Calculated properties

r2SCAN gives MnP-type iron(III) phosphide a maximum local spin moment of 1.216 μB. When FeP (Pnma) is measured, the ordered moment is 0.37 μB (for Fe, 4.2 K, Fe II site).
r2SCAN predicts that V3NiAg2O8 in No. 166 has a maximum local spin moment of 1.620 μB.
SCAN gives NiAs-type chromium monoantimonide (AFM stacking of FM (0001) layers) a maximum local spin moment of 3.127 μB. Measurements on CrSb (P63/mmc) find an ordered moment of 2.7 μB (for Cr, 298 K, neutron diffraction).
LDA (VWN) gives B2 PdMn in No. 221 (-1% uniaxial strain parallel to [001]) a maximum local spin moment of 3.694 μB. When unstrained PdMn (P4/mmm) is measured, the ordered moment is 4.4 μB (for Mn, neutron diffraction).